First-principles data

formula  system  functional  remark  Pd 3d5/2 BE (vs. E_F, one-point calibration to experiment) [eV]  Pd 3d5/2 relative binding energy (substrate line set to zero) [eV]  Pd 3d5/2 initial-state shift vs. the substrate line [eV]  screening component of the substrate-referenced palladium 3d5/2 binding-energy shift [eV]
bare (111)-oriented palladium surface  surface Pd atom (bonded to H and 9 Pd, and to 2 B of the adsorbate; 0.1 Å above the adsorbate-free surface's top heavy atom) beside reacted B2H6 (split into B2H5 (on Pd) and H (on Pd)), adsorption density 0.95 nm⁻²  r2SCAN ΔSCF on r2SCAN+rVV10 geometries  its lab check passed, but had no case like this; other products may be lower  336.19  1.11  0.66  0.45